Computed values

| Crystal | Space group | Case | Functional | Remark | Result |
|---|---|---|---|---|---|
| CoSi | #198 | substrate-free layer, 0.44 nm thick, parallel to the (100) plane, 8 atomic layers, both faces Co/Si-terminated and cut 0.87 Å above the next Co/Si layer, 300 K, current along the more conductive in-plane <100> axis, by projection on atomic spheres | DFT (r2SCAN) | the relaxation wasn't fully converged; magnetic here, unlike the bulk, perhaps spuriously; functionals differ widely on its moments | G_layer/G_total (ballistic, layer 7 from the top, Si) 2.5 %; G_layer/G_total (ballistic, layer 8 from the top, Co) 18.4 % |
| gaseous AlH2⁻ | - | singlet, anion of: aluminium dihydride | ωB97X-D3(BJ) | - | mode 1 harmonic frequency (3 modes sorted low to high) 823 cm⁻¹; mode 2 harmonic frequency (3 modes sorted low to high) 1475 cm⁻¹; mode 3 harmonic frequency (3 modes sorted low to high) 1482 cm⁻¹ |
| gas-phase reaction VEt4 + H2O → VEt3(OH) + C2H6 | - | - | ωB97M(2)//PBE0-D3(BJ) | not checked against measurements | ΔrH(298 K) -159.4 kJ/mol |
| chlorine interstitial in a-InGaZnO4 | - | charge -1, as a chloride ion, with Cl bonded to In at 2.64 Å, Zn at 2.64 Å | DFT (r2SCAN) | a learned potential made the glass | maximum harmonic wavenumber ν̃_max of the defect atoms, host held fixed 206 cm⁻¹; AIM charge q(Cl) of that atom -0.68 e |